Crystal & Symmetry & System & Functional & Result \\
\hline
Cu1 Mg2 Ti1 & No. 139 & in the Mg2ZrCu lattice & HSE06 & density of states within about 0.2 eV of the Fermi level 0.415 states/eV per atom \\
Ir1 Mn1 Nb1 Ru1 & No. 216 & +0.5% (111) biaxial strain & HSE12s & density of states within about 0.2 eV of the Fermi level 0.109 states/eV per atom; spin polarisation near the Fermi level -1.56 %; largest spin moment on one atom 4.418 μB; energy relative to the unstrained cell 1.076 meV/atom; mean in-plane stress, positive in tension 2.322 GPa \\